Calculated properties

## TiCu2 (Fd-3m, #227)
HSEsol results
remark: doubtful: it includes the strain energy of another functional's geometry
relative energy vs. the P6/mmm polymorph: 11.92 meV atom⁻¹

## ScZn2 (P-62m, #189)
HSEsol results
remark: doubtful: it includes the strain energy of another functional's geometry
relative energy vs. the P6/mmm polymorph: 15.66 meV atom⁻¹